Computed values

Formula	Space group	System	Functional	Remark	Result
Al5Ga	P-6m2	-	DFT-LDA	doubtful	density of states within about 0.2 eV of the Fermi energy 0.374 states/eV per atom
CoAlF6	R-3	(10-10) surface, 4.3 Å film	r²SCAN	-	average nearest-neighbour interatomic distance 1.755 angstrom; film thickness (nucleus to nucleus) 5.000 angstrom; shortest interatomic distance 1.636 angstrom
ordered Nb2W2.5Mo0.5	P4/mmm	(110) surface plane, thickness t = 9.0 Å	optPBE-vdW	-	WF 4.74 eV
ReLi5N4	Pmmn	technetium dopant on a rhenium site, on 1 of 4 sublattice sites	GGA-PBEsol	-	absorption edge at α = 10 μm⁻¹ 3.000 eV; spectral reflectance at 589 nm 20.95 %; n at 589 nm 2.688; extinction coefficient κ (λ = 589 nm) 0.000; n at 193 nm 2.265; extinction coefficient κ (λ = 193 nm) 1.321
CdBa2	I4/mmm	(110) surface plane, thickness t = 17.8 Å	r²SCAN	-	density of states within about 0.2 eV of the Fermi energy 1.040 states/eV per atom
Y5Si3	P63/mcm	-	HISS	-	density of states within about 0.4 eV of the Fermi energy 0.410 states/eV per atom
AgZnPS4	I-4	(100) surface, 8.5 Å film	r²SCAN	-	average nearest-neighbour interatomic distance 2.133 angstrom; film thickness (nucleus to nucleus) 8.664 angstrom; shortest interatomic distance 1.974 angstrom
Pd3V	P6_3/mmc	(0001) surface plane, thickness t = 8.8 Å	HSE	doubtful: the cells may be in different spin or electronic states, so their differences needn't come from the stated change	density of states within about 0.2 eV of the Fermi energy 0.326 states/eV per atom; spin polarization near the Fermi level 11.03 %; maximum site-projected spin moment 2.158 Bohr magnetons
AuPd	-	thin (100)-oriented layer, film thickness ca. 9 Å, {0001} surface in the underlying hexagonal setting, Hg substitution at the outermost Au positions	HSE	doubtful: the cells may differ in a second way, such as a distortion that only some of them made, so their differences needn't come from the stated change	density of states within about 0.2 eV of the Fermi energy 0.294 states/eV per atom
Ba2BiTaO6	R-3	Cr substituting for Bi, 1 in 4	HSE	-	substitution energy E_sub -2.43 eV
WVGe4	P4/mmm	(110) surface plane, thickness t = 9.3 Å	r²SCAN	-	average nearest-neighbour interatomic distance 2.620 angstrom; film thickness (nucleus to nucleus) 7.203 angstrom; shortest interatomic distance 2.562 angstrom
NiCoIr2	I-4m2	-	PBEsol+DMFT	-	largest screened d-shell local moment in the paramagnetic phase 0.386 Bohr magnetons; largest equal-time local magnetic moment of any d shell 1.529 Bohr magnetons; quasiparticle mass enhancement 1.405